DFT results

formula, case, functional, remark, A_iso(²⁵Mg) [MHz], anisotropic ²⁵Mg hyperfine coupling constant b (A∥ = a + 2b) [MHz]
magnesium monoxide (MgO), "Tc on the Mg site, charge +3, spin 1, about D4h symmetry, nucleus: Mg with 6 O at 2.03 to 2.18 Å, 3.06 Å from the atom with the most spin, mean of 8 alike", DD-PBE0 on HSE06 geometries, the isotropic part lacks core polarization, -0.94, -0.20